r2SCAN+rVV10 predicts that ferrous sulfide (FeS) (Cmme) (at 600 K) has a median group velocity of heat-carrying phonons along the direction of highest thermal conductivity of 3.1 km/s and a median relaxation time τ of the heat carriers in the direction of maximum thermal conductivity of 7.9 ps.